Calculated properties

GeO2 (amorphous), reaction Ge-O + NH3 → Ge-NH2 + H-O of one molecule with one Ge-O bond, at one 1.76 Å bond picked as typical, with the attacked Ge bonded to O at 1.76, O at 1.76, O at 1.76 and O at 1.77 Å, and the leaving O to 2 Ge at an angle of 126° to the bond, in the product / r²SCAN+rVV10 (remark: a learned potential made the glass; other bonds change too) / distance of the departing oxygen atom from the attacked germanium atom: 4.19 Å / Ge–N_mol distance at the attacked Ge: 1.92 Å / N–H distance (N from the molecule, H the transferred atom): 3.40 Å / distance between the leaving O and the transferred H: 0.97 Å